crystal & space group & case & theory & remark & result \\
\hline
HfZr3TiN5 & R3m & - & PET-MAD-S 1.6 (machine-learned potential) & - & energy of formation -1.95 eV/atom \\
ordered Ga0.25Al0.75As & R3m & Pb_Al defect (site 3 of 3), 1/12 substitution & r2SCAN & doubtful: it includes the strain energy of another functional's geometry & substitution energy 2.41 eV \\
beta-PdCu & - & (110)-oriented surface, slab thickness = 10.5 Å & MEAM (force field) & - & surface energy 1.49 J/m2 \\
MnNiAgGa & P4mm & - & PBE & - & density of states within about 0.2 eV of the Fermi level 0.610 states/eV per atom; mean Fermi velocity 3.645 10⁵ m/s; spin polarisation near the Fermi level -31.03 %; largest spin moment on one atom 3.307 μB \\
CoNi3Si4 & Pm & - & PBE & doubtful: it includes the strain energy of another functional's geometry & energy of formation -0.49 eV/atom \\
CsSrCl3 & Cmcm & - & MACE-MPA-0 (machine-learned potential) & - & energy of formation -2.42 eV/atom \\
ordered Al0.5Ga0.5As & P4/mmm & - & RPBE & - & bulk modulus 73 GPa \\
VWN2 & Imm2 & - & PBE & - & density of states within about 0.2 eV of the Fermi level 0.527 states/eV per atom; mean Fermi velocity 3.843 10⁵ m/s; shear modulus (Hill average) 231.0 GPa; Young's modulus (Hill average) 569.8 GPa; Poisson's ratio (Hill average) 0.233; longitudinal speed of sound in a polycrystal 7.617 km/s \\
ZrSi2-type HfSi2 & - & (001)-oriented surface, slab thickness = 5.5 Å & vdW-DF & doubtful & density of states within about 0.2 eV of the Fermi level 0.449 states/eV per atom \\
ordered Sn0.5Ge2.5N4 & Pm & V_Ge^{0} defect (site 1 of 5), 28-atom supercell, elemental reference states & LDA & doubtful: it includes the strain energy of another functional's geometry & defect formation energy 9.60 eV \\
CaSbAsO6 & P312 & - & PBEsol & - & bulk modulus 114 GPa \\
Mo4SSe7 & Pm & neutral Se vacancy (site 2 of 7), 24-atom cell, from the pure elements & PBEsol & doubtful: it includes the strain energy of another functional's geometry & defect formation energy 2.98 eV \\
CsCl-type LaZn & Pm-3m & (110)-oriented surface, slab thickness = 10.6 Å & PBE & - & surface energy 0.77 J/m2 \\
Zn2CdHg3Te6 & Cm & (010)-oriented surface, slab thickness = 13.4 Å & PBEsol & - & theoretical smallest direct gap 0.947 eV \\
Al3PAs2 & P3m1 & - & PBEsol & - & volume 22.1 Å³/atom \\
NaBiS2 & R-3m & (11-20)-oriented surface, slab thickness = 8.0 Å & HSE06@PBE & - & electron affinity 2.70 eV \\